According to r2SCAN+rVV10, S₂Sc₃Se₂ in C2/m, No. 12 has a net magnetization of 0.00 μB per atom.

At the r2SCAN+rVV10 level, Ga3Te2Se in Cmcm (temperature: 300) shows a lattice contribution to the c-axis thermal conductivity at 300 K from Boltzmann transport theory at the r2SCAN level of 1.39 W/m·K.

According to DFT (PBEsol), the AlPt₂SbTi₂ (211) surface in I-42d, No. 122 (remark: may be polar) has a surface energy per unit area of 1.90 J m⁻².

According to r2SCAN, of the electrons alone, at long wavelengths, GeSiAs2 in Cm has a birefringence of 0.575 and an optical index n of 2.919.

According to r2SCANh, NbNdO₆Ti in P3, No. 143 (remark: 4f levels left out) has a computed minimum vertical gap between the valence and conduction bands of 4.93 eV and a computed band gap with SOC of 4.92 eV.

According to r2SCAN+D4, AtCY in C2/m, No. 12 has a bulk modulus K of 28 GPa.

At the r2SCAN+rVV10 level, Cu₂HgSe₂SnTe₂ in C2, No. 5 shows a ρ_calc of 6.63 g/cm^3, a ΔE vs. competing phases of 23 meV/atom, a crystal binding energy relative to isolated atoms of 3.09 eV/atom and a total density of states (TDOS) at E_F of 0.011 per eV per atom.

At the HSE06, on the structure from r2SCAN level, O₂₀Sn₉Ti in C2/m, No. 12 shows a HSE06 electronic dielectric constant of 4.09.

According to DFT (r2SCAN), TlHfO(AsO4) in Pna21 has a computed band-gap energy of 4.27 eV.

At the r2SCAN+rVV10 level, AgSbSe₃Sn in P3m1, No. 156 shows an atomic volume of 24.7 Å³/atom.

At the DFT (r2SCAN) level, NbO-type MoN shows a net transport spin polarization along the majority-spin direction of 0.00 %, a minimum plasma frequency over all directions of 5.29 eV, a maximum plasma frequency over all directions of 5.29 eV, a resistivity–MFP product of 10.2 10⁻¹⁶ Ω m², a ρλ figure of merit along the optimum axis of 10.2 10⁻¹⁶ Ω m² and a ρ × λ (worst-case axis) of 10.2 10⁻¹⁶ Ω m².

At the hybrid DFT (HSE06) level, NbO₃Tl in R3m, No. 160 shows a computed minimum vertical gap between the valence and conduction bands of 2.25 eV.